DFT results

Compound, Space group, Method, Remark, Energy relative to the composition-weighted average of CdGaSbSe and CdGaSbS in their R3m forms [meV per atom]
Cd3 Ga3 S2 Sb3 Se1, Cm, SCAN, doubtful: it includes the strain energy of another functional's geometry, 0.062